Simulation summary

formula & symmetry & case & theory & remark & result & measured \\
\hline
Pb2ZrTiO6 & Amm2 & (010) surface, 8.0 Å film & r2SCAN & - & theoretical minimum direct band gap 3.300 eV & - \\
ZnS & R3m & (11-20) surface, 3.8 Å film & PBE & - & ionisation energy 6.2 eV & ZnS (phase not stated): ionisation energy 7.5 eV \\
K$_5$CuSb$_2$ & R$\bar{3}$m, No. 166 & tin replacing antimony (SnSb), +1.2% biaxial strain in the (0001) plane (indexed on the ordered cell), 1 in 8 & HSE06 & - & theoretical HOMO-LUMO energy gap ΔE$_{HL}$ 0.523 eV; total magnetization of the cell 1 μB; maximum spin magnetic moment on a single atom 0.236 μB & - \\
LaCuOS & P4/nmm & Cl substituting for S, 1 in 8 & PBEsol & - & ΔE$_{sub}$ 1.0 eV & - \\
CoAgAl4 & R-3m & (11-20) surface, 4.1 Å film & AM05 & doubtful & electronic DOS in a window of about ±0.2 eV centered on the Fermi energy 0.500 states/eV per atom & - \\
K$_4$SnTe$_4$ & P$\bar{4}$3m, No. 215 & neutral tin vacancy (VSn), supercell size: 36 atoms, reference: pure elements & PBEsol & - & ΔE$_f$ 3.5 eV & - \\
Ta$_2$NbN$_3$ & P$\bar{6}$2c, No. 190 & (10$\bar{1}$0) surface plane, thickness t = 4.5 Å & LDA & - & electronic DOS in a window of about ±0.2 eV centered on the Fermi energy 0.928 states/eV per atom & - \\
Fe$_9$Co$_7$ & Pm$\bar{3}$m, No. 221 & zinc replacing iron (ZnFe) (next to 8 Fe), substituted fraction x = 1/18 & PBEsol & - & ΔE$_{sub}$ 0.4 eV & - \\
Fe$_3$Ni$_4$ & C2/m, No. 12 & - & PBE & - & shortest interatomic distance 2.482 angstrom & - \\
HfS$_2$ & - & two-dimensional crystal & PBE & - & ionisation energy 6.4 eV & - \\
GeSb$_2$SeTe$_3$ & - & neutral tellurium vacancy (VTe) (next to 3 Ge and 3 Sb) in a sheet, simulation box of 28 atoms & PBEsol & - & thickness t measured between outermost atomic centres 10.60 angstrom; average outward movement of the atoms coordinating the defect site -0.093 angstrom; maximum host-atom displacement 0.343 angstrom & - \\
In$_2$NP & P3m1, No. 156 & (11$\bar{2}$0) surface plane, thickness t = 9.7 Å & WC & - & E$_{vac}$ − E$_{CBM}$ 4.7 eV & - \\
β-Li$_3$VO$_4$ & - & - & PBEsol & doubtful & average electron effective mass 6.94 m₀ & - \\
Pt$_3$Bi$_2$S$_2$ & I2$_1$3, No. 199 & boron replacing sulfur (BS), substituted fraction x = 1/8 & PBE & - & electronic DOS in a window of about ±0.4 eV centered on the Fermi energy 0.284 states/eV per atom & - \\
moncheite (PtTe$_2$) & - & (10$\bar{1}$0) surface plane, thickness t = 14.0 Å & PBE & - & electronic DOS in a window of about ±0.2 eV centered on the Fermi energy 0.391 states/eV per atom & - \\
MgIn$_2$S$_4$ & I4$_1$/amd, No. 141 & arsenic replacing sulfur (AsS), substituted fraction x = 1/16 & PBEsol & doubtful & total magnetization of the cell 0.223 μB; maximum spin magnetic moment on a single atom 0.047 μB & - \\
Ag & R-3m & (11-20) surface, 4.3 Å film & PBEsol & - & surface energy γ 1.2 J m⁻² & Ag (Fm-3m): mean surface energy 1.1 J/m² \\
GeSi$_2$ & C2/m, No. 12 & (001) surface plane, slab thickness 13.5 Å, H-passivated & PBE & - & theoretical energy gap 0.7 eV & - \\
TiGeO4 & Cmmm & - & LDA & - & cell volume per atom 10 Å³ per atom & - \\
MoSi2-type Au2Al & I4/mmm & (001) surface, 8.7 Å film & r2SCAN & - & theoretical energy gap 0.0 eV & bulk Au2Al (phase not stated): band gap 0 eV (metallic, no gap) \\
As & Cmce, No. 64 & two-dimensional crystal, 1 ML & PBE+D3(BJ) & - & E$_{vac}$ − E$_{CBM}$ 3.8 eV & - \\
SnGeO$_4$ & I4$_1$md, No. 109 & - & TPSS & doubtful: it includes the strain energy of another functional's geometry & ΔE$_f$ -1.7 eV atom⁻¹ & - \\
1T-SnSe$_2$ & - & - & HSE06@PBE & - & theoretical energy gap 0.9 eV & band gap 1.02 eV \\
CsNaH$_2$O$_2$ & Pm, No. 6 & neutral sodium vacancy (VNa), supercell size: 48 atoms, reference: pure elements & PBEsol & doubtful: it includes the strain energy of another functional's geometry & ΔE$_f$ 3.0 eV & - \\